First-principles data

## Sb2OS2 (Cmc21), (100) surface, 7.7 Å film
HISS+SOC results
remark: doubtful: the cells may differ in a second way, such as a distortion that only some of them made, so their differences needn't come from the stated change
conduction band minimum below the vacuum level: 3.79 eV

## Sc2PbZrO6 (Pmn21, no. 31), S_{O} center (site 1 of 4), 1 in every 24 substituted
HSE06 results
computed widest gap in the density of states around E_F: 3.787 eV
computed energy gap between occupied and unoccupied states: 3.787 eV

## Ti2Pt3Se10 (C2/m), sheet, 2 layers
HSE06+D3(BJ) results
computed bandgap energy: 0.72 eV

## Cd4Zn4S5Te3 (P3m1, no. 156)
HSE06 results
computed widest gap in the density of states around E_F: 0.634 eV
computed energy gap between occupied and unoccupied states: 0.634 eV

## Ba2Sr8Mg (C2/m, no. 12)
PET-OMat-S (machine-learned potential) results
atomic volume: 52.7 Å^3/atom

## HfTa4Si3 (I4/mcm, no. 140)
HSE06 results
computed bandgap energy: 0.00 eV

## HfIrSn (F-43m, no. 216), (1 1 0) surface, 8.9-Å-thick slab
HSE06 results
remark: doubtful: it includes the strain energy of another functional's geometry
surface energy per unit area: 1.66 J/m2

## Zr5Sn3P (P63/mcm, no. 193), Pb_{Sn} center, 1 in every 12 substituted
BEEF-vdW results
remark: doubtful: it includes the strain energy of another functional's geometry
substitutional energy: 0.85 eV